DFT results

| Formula | Symmetry | System | Theory | Magnetic moment per atom [μB/atom] |
|---|---|---|---|---|
| RhCo8(100) surface | I4/mmm | slab thickness = 14.9 Å | DFT-PBEsol | 1.57 |
| UV2O6(11-20) surface | P-31m | slab thickness = 7.4 Å | DFT-HSE06 | 0.44 |